{"compound": "Si(100)-(2×1) passivated with one Cl per dimer atom (two per dimer)", "system": "etch step (*Si)2(*SiCl)SiCl + H(g) → (*Si)2SiHCl + *SiCl• (H• breaking the Si-Si dimer bond), 1.18 nm² cell", "method": "rev-vdW-DF2//r2SCAN+rVV10", "remark": "not checked against measurements", "adsorption energy before reaction (negative if bound) [eV]": -0.07, "E(product) − E(separated reactants) [eV]": -1.34}
{"compound": "amorphous form of InGaZnO₄", "system": "O atom (bonded to 3 In; 3.29 Å from the defect) at an O vacancy holding one H (charge -1; as H on metal; the missing O was bonded to 3 In and 1 Zn; nearest metals Zn at 1.6 Å, In at 2.0 Å, In at 2.3 Å, In at 2.5 Å and Ga at 3.6 Å)", "method": "DFT (r2SCAN)", "remark": "such values missed their lab check; a learned potential made the glass; metals trap two of the electrons, and in HSE06 such forms are almost never as stable as charge +1", "¹⁷O quadrupolar coupling constant C_Q [MHz]": 4.73, "asymmetry parameter of the nuclear quadrupole interaction": 0.27}
{"compound": "RuO(CH2CHCHCH2) adsorbed on Ru(10-15)", "method": "rev-vdW-DF2", "remark": "a bond is so stretched that an adsorbate may be little more than its pieces", "net Bader charge of the adsorbate [e]": -0.79, "work-function difference between the surface with and without the adsorbate, one adsorbate per 1.35 nm² [eV]": -0.34, "highest harmonic vibrational frequency of the adsorbate [cm⁻¹]": 3070}
{"compound": "free-standing HfO₂ slab (parent phase: monoclinic P21/c, orientation: (110), cation layers: 8)", "system": "at +3% biaxial strain, bare", "method": "r2SCAN+rVV10", "remark": "this method missed its lab check", "percent change in the distance between cation planes 1 and 2 with respect to the bulk (counting inward from each surface and averaging the two) [%]": -18.9, "percent change in the distance between cation planes 2 and 3 with respect to the bulk (counting inward from each surface and averaging the two) [%]": 8.3, "percent change in the distance between cation planes 3 and 4 with respect to the bulk (counting inward from each surface and averaging the two) [%]": -6.3, "percent change in the distance between cation planes 4 and 5 with respect to the bulk (counting inward from each surface and averaging the two) [%]": 3.5}
{"compound": "non-crystalline SiO₂ with 4.1 surface OH groups per square nanometer", "system": "AsH3 adsorbed, 1.45 nm² cell", "method": "transition-state theory on HSE06-D3(BJ)//r2SCAN+rVV10", "remark": "not checked against measurements; one patch of a glass that a learned potential made; the slab has a lower form", "Arrhenius activation energy of molecular desorption at 250 °C [eV]": 0.41, "decadic logarithm of the molecular desorption rate constant in s⁻¹ at 150 °C": 9.7, "decadic logarithm of the molecular desorption rate constant in s⁻¹ at 250 °C": 10.6, "decadic logarithm of the molecular desorption rate constant in s⁻¹ at 350 °C": 11.3, "decadic logarithm of the molecular desorption rate constant in s⁻¹ at 450 °C": 11.7}
{"compound": "anatase (TiO₂)", "system": "Al–H complex (Al_Ti–Hᵢ), charge 0, C1 symmetry, local vibrational mode: the highest of 2, mainly a stretch of O-H", "method": "RPBE at r2SCAN's lattice", "vibrational frequency in the harmonic approximation [cm⁻¹]": 3521}
{"compound": "bixbyite In₂O₃", "system": "H at an interstitial site, charge +1, no free-carrier scattering, 1e20 defects/cm³, 300 K, relaxation-time approximation", "method": "r2SCAN + T-matrix and Boltzmann transport", "remark": "this method missed its lab check on dopants that give free carriers; the defect's scattering is probably a little low", "vibrational frequency below which modes carry 50% of the phonon heat flux [THz]": 1.5, "phonon MFP Λ at κ_cum/κL = 50% [nm]": 130}
{"compound": "H/Mo(321) adlayer system with atomic H", "system": "1.11 nm² cell", "method": "RPBE//rev-vdW-DF2", "average formation energy per adsorbed species at 16.2 per square nanometre, relative to H₂ in the gas phase [eV]": -0.52, "average formation energy per adsorbed species at 21.6 per square nanometre, relative to H₂ in the gas phase [eV]": -0.39, "average formation energy per adsorbed species at 23.4 per square nanometre, relative to H₂ in the gas phase [eV]": -0.33}
{"compound": "zinc-blende SiGe", "space_group": "F-43m", "system": "interstitial F, an ordered alloy, in its lowest form at each charge", "method": "DFT (r2SCAN)", "remark": "the same atoms are lower as another defect; not checked against measurements", "trap level Et − Ev (+/−) [eV]": 0.15, "pressure coefficient of the energy separation from the VBM up to the (+1/-1) level [meV/GPa]": -30, "pressure coefficient of the (+1/-1) transition level relative to the conduction band, as depth below the CBM [meV/GPa]": 13}
{"compound": "gas-phase reaction ZrCl3(OiPr) → ZrCl3 + OiPr", "method": "r2SCAN-D4//PBE0-D3(BJ)", "remark": "not checked against measurements", "bond dissociation enthalpy (BDE) at 298 K [kJ/mol]": 478.9}
{"compound": "F-covered Ge(111)", "system": "reaction H2(g) + F* → H* + HF(g) (exchange with a surface group; the two bonds swap partners) at a surface Ge atom, 1.25 nm² cell", "method": "HSE06-D3(BJ)//r2SCAN+rVV10", "remark": "not checked against measurements", "surface reaction barrier from the adsorbed reactant, E_act [eV]": 1.63, "transition-state energy relative to the separated reactants [eV]": 1.58}
{"compound": "gas-phase reaction Ca(dmae)2 → Ca(dmae) + dmae", "system": "dmae: 2-dimethylaminoethoxo", "method": "a collision-limit estimate on ωB97M-V//PBE0-D3(BJ)", "remark": "not checked against measurements", "upper-bound log10 k(p→∞) at 200 °C, with k in s⁻¹": -30.7, "upper-bound log10 k(p→∞) at 300 °C, with k in s⁻¹": -21.7, "upper-bound log10 k(p→∞) at 400 °C, with k in s⁻¹": -15.3}
{"compound": "adsorbate-free Rh(111)", "system": "Cl atom (in AlCl2; bonded to Al) of reacted AlCl3 (split into AlCl2 (on Rh) and Cl (on Rh)), coverage 1.01 per nm²", "method": "RPBE ΔSCF on r2SCAN+rVV10 geometries", "remark": "not checked against measurements; other products may be lower", "ΔBE(Cl 2p3/2) vs. Cl bonded to Al in AlCl₃(g) (adsorbate-free surface work function Φ added) [eV]": -2.89}
{"compound": "the reaction Al(CH3)2BrCl* → Al(CH3)BrCl* + CH3* on Al-terminated Al3Ti(110)", "method": "RPBE//rev-vdW-DF2", "activation energy from the adsorbed reactant [eV]": 1.13}
{"compound": "bare Cu(111)", "system": "reaction HfCp(NMe2)3 → C11H22HfN3* + H* (by C-H scission; HfCp(NMe2)3 = (cyclopentadienyl)tris(dimethylamido)hafnium) at a full inhibitor layer of CF3COOH (bound by CF3COOH → C2O2F3* + ½ H2; 6.1 per nm²), less one molecule per cell,, 1.48 nm² cell", "method": "rev-vdW-DF2//r2SCAN+rVV10", "remark": "not checked against measurements; a product has no bond to the surface, and might desorb; the inhibitors move aside, over an unknown barrier", "reaction energy before product desorption, relative to the separated reactants [eV]": -1.36}
{"compound": "bare α-Al2O3(0001)", "system": "C atom (in CF; bonded to F, and to O and Al of the surface) of reacted CF2 (split into CF (on Al and O) and F (on Al)), coverage 0.73 per nm²", "method": "r2SCAN+rVV10", "remark": "other products may be lower", "d(C–F) [Å]": 1.31, "C–O bond length to the surface [Å]": 1.29, "C–Al bond length to the surface [Å]": 2.19, "Δz above the uppermost heavy atom of the adsorbate-free surface [Å]": 1.3}
{"compound": "otherwise adsorbate-free Al₀.₂₅Ga₀.₇₅N(101̄0) surface", "system": "reaction H* + H* → H2(g) (recombinative desorption) at two bonded surface atoms (Ga-H and N-H), 1.29 nm² cell", "method": "RPBE//r2SCAN+rVV10", "remark": "r2SCAN+rVV10 missed its lab check on barriers; one random arrangement of the alloy", "activation barrier [eV]": 2.42, "reverse barrier from the adsorbed products [eV]": 0.77}
{"compound": "amorphous 5:1:6 indium-gallium-zinc oxide", "system": "O atom (bonded to 1 In, 1 Ga and 1 Zn; 2.83 Å from the defect) at interstitial H (charge -1; as H on metal; nearest metals Zn at 1.7 Å, In at 2.0 Å, In at 2.8 Å, In at 3.0 Å and Zn at 3.1 Å)", "method": "HSE06 on r2SCAN geometries", "remark": "such values missed their lab check; a learned potential made the glass; usually not the lowest form at this charge", "¹⁷O quadrupolar coupling constant C_Q [MHz]": -3.55}
{"compound": "bare TiN(100) surface versus an amorphous SiO₂ surface with 4.1 OH per nm²", "system": "initial uptake of MoCl5 after the inhibitor benzotriazole (100 Pa; a full layer wherever it stays), precursor at 10 Pa", "method": "transition-state theory on rev-vdW-DF2//r2SCAN+rVV10 (no better than guessing on published processes)", "remark": "this method missed its lab check on sticking probabilities; first steps on ideal surfaces, not a film's selectivity; one patch of a glass that a learned potential made; the slab has a lower form; this approach missed its lab check on selectivity; uptake on SiO2 may be too low; uptake on TiN(100) may be too low", "decades of uptake selectivity, TiN(100) over SiO₂, at 250 °C": -39.3, "decades of uptake selectivity, TiN(100) over SiO₂, at 400 °C": -30.8}
{"compound": "adsorbate-free W(110)", "system": "surface W atom (bonded to 10 W, and to Cl of the adsorbate; level with the adsorbate-free surface's top heavy atom; one of 2 alike) beside reacted HCl (split into Cl (on W) and H (on W)), coverage 0.88 per nm²", "method": "r2SCAN on r2SCAN+rVV10 geometries", "remark": "other products may be lower", "ground-state q_Bader(W) [e]": 0.16, "Bader charge on W in the core-hole state, including the charge of the hole [e]": -0.41, "range of initial-state W 4f7/2 core-level shifts among like atoms (max − min) [eV]": 0.09}